{"compound": "Cu2Ru4Ta3Ti3", "space_group": "P-3m1, trigonal", "system": "+2.4% biaxial (0001) strain at constant perpendicular cell length", "method": "r²SCAN", "remark": "doubtful", "strain energy [meV per atom]": 25.51}
{"compound": "NiPtK4H4", "space_group": "P4/mmm, tetragonal", "system": "uniaxial strain ∥ [110]: -3%", "method": "GGA-PBEsol", "strain energy [meV per atom]": 2.622, "uniaxial stress (+ tensile, − compressive) [GPa]": -1.404}
{"compound": "TiHfCN", "space_group": "P4/mmm", "system": "+0.8% uniaxial strain along [001]", "method": "PET-OMAD-S (machine-learned potential)", "strain energy [meV per atom]": 1.225, "uniaxial stress (+ tensile, − compressive) [GPa]": 4.379}
{"compound": "Mg2SnSiO6", "space_group": "R3", "system": "+1.5% biaxial strain in the (10-10) plane", "method": "MACE-MPA-0+D3(BJ) (machine-learned potential)", "strain energy [meV per atom]": 4.337, "mean in-plane normal stress in the tension-positive convention [GPa]": 4.444}
{"compound": "InAg", "space_group": "P-6m2, hexagonal", "system": "uniaxial strain ∥ [11-20]: +2.25%", "method": "PET-MAD-S 1.6 (machine-learned potential)", "strain energy [meV per atom]": 0.873, "uniaxial stress (+ tensile, − compressive) [GPa]": 0.592}
{"compound": "wurtzite gallium nitride", "system": "+2.4% biaxial (10-10) strain at constant perpendicular cell length", "method": "GGA-PBE", "strain energy [meV per atom]": 16.34, "mean in-plane normal stress in the tension-positive convention [GPa]": 8.961}
{"compound": "CdHgZr2S6", "space_group": "R32", "system": "-0.8% biaxial strain in the (0001) plane", "method": "PET-OMAD-S (machine-learned potential)", "strain energy [meV per atom]": 1.199, "mean in-plane normal stress in the tension-positive convention [GPa]": -1.053}
{"compound": "Zr3HfO8", "space_group": "P-4m2", "system": "+0.75% biaxial strain in the (001) plane", "method": "GGA-PBEsol", "strain energy [meV per atom]": 1.987, "mean in-plane normal stress in the tension-positive convention [GPa]": 4.245}
{"compound": "wurtzite SiGe", "system": "[11-20] axis strained by +2.4%, remaining dimensions unchanged", "method": "Tersoff (force field)", "strain energy [meV per atom]": 6.213, "uniaxial stress (+ tensile, − compressive) [GPa]": 3.859}
{"compound": "GaIn2P3", "space_group": "Imm2, orthorhombic", "system": "[001] axis strained by -2.4%, remaining dimensions unchanged", "method": "PET-OMat-S (machine-learned potential)", "strain energy [meV per atom]": 4.256, "uniaxial stress (+ tensile, − compressive) [GPa]": -2.341}
{"compound": "CaMgF4", "space_group": "Cmmm", "system": "+3.6% uniaxial strain along [100]", "method": "GGA-PBE", "strain energy [meV per atom]": 6.170, "uniaxial stress (+ tensile, − compressive) [GPa]": 4.356}
{"compound": "pyrochlore Y2Hf2O7", "space_group": "Fd-3m", "system": "+2% uniaxial strain along [001], other dimensions held", "method": "GGA-PBE", "strain energy [meV per atom]": 4.747, "uniaxial stress (+ tensile, − compressive) [GPa]": 5.945}